Simulation summary

Compound	System	Method	Remark	Result
freestanding (110)-oriented ZrO2 thin film 8 cation layers thick, cut from the ferroelectric orthorhombic Pca2_1 phase	polar axis: c, biaxial strain: -3%, adsorbates: none	one-shot HSE06 on r2SCAN+rVV10 orbitals and geometries	not checked against measurements; it may have no barrier to the lower form; only metastable; the k-mesh can miss a band edge	electron affinity (from the bulk band edge, face with the higher vacuum level) 2.02 eV; electron affinity (from the bulk band edge, face with the lower vacuum level) 1.16 eV
unsupported (100) nanosheet comprising 6 cationic layers of antipolar Pbca-HfO2	reference cell for hkl: 10.0 × 5.2 × 5.0 Å, adsorbate loading per face: 1 H2O per 26 Å²	HSE06 on r2SCAN+rVV10 geometries	not checked against measurements; sensitive to the arrangement of H; the k-mesh can miss a band edge	electron affinity (from the bulk band edge, mean of both faces) 1.78 eV
free-standing TiO2 in the rutile structure (P42/mnm, (001) slab, thickness = 10 cation layers)	2×2 periodicity, 4 × (oxygen exchanged for NH) on each of the two faces per 84 Å² cell	r2SCAN+rVV10	not checked against measurements; sensitive to the arrangement of H; the k-mesh can miss a band edge	electron affinity (from the bulk band edge, mean of both faces) 3.42 eV
free-standing (101) slab of tetragonal (P42/nmc) Hf0.5Zr0.5O2 with 5 cation layers	3.6 × 3.6 × 5.2 Å cell setting, Hf/Zr ordered in alternate layers, substitutional NH on 2 O site(s) per 45 Å² of each surface	one-shot HSE06 on r2SCAN+rVV10 orbitals and geometries	not checked against measurements; sensitive to the arrangement of H; the k-mesh can miss a band edge	electron affinity (from the bulk band edge, face with the higher vacuum level) 1.38 eV; electron affinity (from the bulk band edge, face with the lower vacuum level) 1.34 eV
(110) slab in vacuum with 10 cation layers cleaved from bulk rock-salt MgO (space group Fm-3m)	2×2 supercell, 3 H2O adsorbed on each surface per 50 Å² cell	r2SCAN+rVV10	not checked against measurements; sensitive to the arrangement of H; the k-mesh can miss a band edge	electron affinity (from the bulk band edge, face with the higher vacuum level) 0.08 eV; electron affinity (from the bulk band edge, face with the lower vacuum level) -0.07 eV
free-standing α-PbO2-type (Pbcn) GeO2(001) slab with 10 cation layers	indices defined for lattice constants 4.3, 5.3, 4.8 Å, nothing adsorbed	r2SCAN+rVV10	not checked against measurements; the k-mesh can miss a band edge	electron affinity (from the bulk band edge, mean of both faces) 5.34 eV
a free-standing (10-11) film of 8 cation layers cut from hexagonal (P-3m1) La2O3	indexed on a 3.9 × 3.9 × 6.1 Å cell, bare	r2SCAN+rVV10	not checked against measurements; the k-mesh can miss a band edge	electron affinity (from the bulk band edge, mean of both faces) -1.90 eV
a free-standing (100) film of 6 cation layers cut from β (C2/m) Ga2O3	indexed on a 12.2 × 3.0 × 5.8 Å cell, 2×1 cell, with 1 NH3 taken up on each face per 35 Å² cell	r2SCAN+rVV10	not checked against measurements; sensitive to the arrangement of H; the k-mesh can miss a band edge	electron affinity (from the bulk band edge, mean of both faces) 1.75 eV
free-standing SnO2 in the rutile structure (P42/mnm, (100) slab, thickness = 4 cation layers)	uncovered surfaces	one-shot HSE06 on r2SCAN+rVV10 orbitals and geometries	not checked against measurements; a one-shot gap may be too wide; the k-mesh can miss a band edge	electron affinity (from the bulk band edge, mean of both faces) 6.33 eV